Q: What does PBE0-D3(BJ)//ωB97X-D3(BJ) give for the gas-phase dissociative electron attachment e⁻ + NbF5(OMe2) → NbF4(OMe2) + F⁻ (remark: not checked against measurements)?
A: The E_th (thermochemical, 0 K) is 2.04 eV.